Calculations on intermetallic CrFeIr<sub>2</sub> (I-4m2) with r2SCAN (remark: without LO-TO splitting) yield a top zone-centre optical mode of 287 cm-1.
Calculations on intermetallic ZrHf<sub>2</sub>Mo (P4/mmm) with r2SCAN yield a resistivity–mean free path product in the basal plane of 5.730 10⁻¹⁶ Ω m² and a ρλ along the c-axis of 13.92 10⁻¹⁶ Ω m².
Calculations on cadmium metastannate (P2<sub>1</sub>/m) (uniaxial strain ε = -2.25% along [010]) with r2SCAN yield an ε(0) of 9.3.
Calculations on rubidium thallium gallium selenide (Rb<sub>2</sub>TlGaSe<sub>6</sub>) (Cm) with PET-OMat-S (machine-learned potential) (remark: doubtful: it relaxed to a cell whose proportions differ from the given one's by over 8%) yield a V/N of 34.0 Å^3/atom.